With Boltzmann equation in r²SCAN+rVV10, we obtain for Cu2HgGeTe3S in Cm (remark: without scattering by electrons) a ratio of the best direction's lattice thermal conductivity to the worst's at 300 K by the Boltzmann equation in r2SCAN of 1.23, a lattice thermal conductivity in its worst direction at 300 K by the Boltzmann equation in r2SCAN of 1.56 W/(m K) and a mean lattice thermal conductivity at 300 K by the Boltzmann equation in r2SCAN of 1.79 W/(m K).

Calculations on rhombohedral Sc3MoO6 in R-3 with Boltzmann equation in r²SCAN (remark: without scattering by spins) yield a ratio of the best direction's lattice thermal conductivity to the worst's at 300 K by the Boltzmann equation in r2SCAN of 1.02, a lattice thermal conductivity in its worst direction at 300 K by the Boltzmann equation in r2SCAN of 11.13 W/(m K) and a mean lattice thermal conductivity in r2SCAN at 300 K of 11.22 W/(m K).

With Boltzmann equation in r²SCAN, we obtain for monoclinic Cu2AlSe3 in Cc (remark: without scattering by electrons; metallic, and in good metals electrons carry most of the heat; the lattice part leaves out scattering by electrons, so may be too high) a ratio of the best direction's lattice thermal conductivity to the worst's at 300 K by the Boltzmann equation in r2SCAN of 1.13, a lattice thermal conductivity in its worst direction at 300 K by the Boltzmann equation in r2SCAN of 7.66 W/(m K), a mean lattice thermal conductivity at 300 K by the Boltzmann equation in r2SCAN of 8.07 W/(m K) and a mean lattice thermal conductivity in r2SCAN at 300 K in grains of 20 nm of 1.81 W/(m K).

With Boltzmann equation in r²SCAN, we obtain for rhombohedral Cu3VTe3Se in R3m a ratio of the best direction's lattice thermal conductivity to the worst's at 300 K by the Boltzmann equation in r2SCAN of 1.02, a lattice thermal conductivity in its worst direction at 300 K by the Boltzmann equation in r2SCAN of 6.00 W/(m K), a mean width of the phonons, as a share of their frequency, in r2SCAN at 300 K of 1.1 % and a mean lattice thermal conductivity at 300 K by the Boltzmann equation in r2SCAN of 6.05 W/(m K).

With Boltzmann equation in r²SCAN, we obtain for breathing pyrochlore LiInCr4S8 (remark: without scattering by spins) a ratio of the best direction's lattice thermal conductivity to the worst's at 300 K by the Boltzmann equation in r2SCAN of 1.00, a lattice thermal conductivity in its worst direction at 300 K by the Boltzmann equation in r2SCAN of 15.23 W/(m K) and a mean lattice thermal conductivity in r2SCAN at 300 K of 15.2 W/(m K).

Calculations on Sr3Ag2O5 in Immm with Boltzmann equation in r²SCAN (remark: without scattering by electrons or spins) yield a ratio of the best direction's lattice thermal conductivity to the worst's at 300 K by the Boltzmann equation in r2SCAN of 1.56, a lattice thermal conductivity in r2SCAN at 300 K in the worst direction of 2.95 W/(m K) and a mean lattice thermal conductivity at 300 K by the Boltzmann equation in r2SCAN of 3.65 W/(m K).

With Boltzmann equation in r²SCAN, we obtain for tetragonal CaGd4ON4 in I4/m (remark: without scattering by spins) a ratio of the best direction's lattice thermal conductivity to the worst's at 300 K by the Boltzmann equation in r2SCAN of 1.13, a lattice thermal conductivity in its worst direction at 300 K by the Boltzmann equation in r2SCAN of 7.59 W/(m K) and a mean lattice thermal conductivity at 300 K by the Boltzmann equation in r2SCAN of 7.91 W/(m K).

With Boltzmann equation in r²SCAN+rVV10, we obtain for rhombohedral PrInTe2 in R-3m (remark: without scattering by electrons) a ratio of the best direction's lattice thermal conductivity to the worst's at 300 K by the Boltzmann equation in r2SCAN of 1.24, a lattice thermal conductivity in its worst direction at 300 K by the Boltzmann equation in r2SCAN of 1.12 W/(m K) and a mean lattice thermal conductivity in r2SCAN with dispersion forces at 300 K of 1.3 W/(m K).

With Boltzmann equation in r²SCAN, we obtain for Li4V2F9 in P-3c1 (remark: without scattering by spins) a ratio of the best direction's lattice thermal conductivity to the worst's at 300 K by the Boltzmann equation in r2SCAN of 1.11, a lattice thermal conductivity in its worst direction at 300 K by the Boltzmann equation in r2SCAN of 2.65 W/(m K) and a mean lattice thermal conductivity in r2SCAN at 300 K of 2.74 W/(m K).